DFT results

[rVV10] monoclinic Pt2GeO6 (C2/m): VRH shear modulus G = 48.39 GPa, Hill-averaged Young's modulus = 121.6 GPa, ν_VRH = 0.256
[r2SCAN] rhombohedral BaRuAs2 (R-3m) (remark: doubtful): average vF = 3.185 10⁵ m/s
[mBEEF] GaAlO2 (R-3m), +2.4% uniaxial strain along [1-100], other dimensions held: theoretical VBM–CBM gap = 0.00 eV
[PET-OMat-S+D3(BJ) (machine-learned potential)] orthorhombic TiNiGe (Pnma) (remark: without LO-TO splitting): highest phonon wavenumber at q = 0 (without LO–TO splitting) = 325 cm-1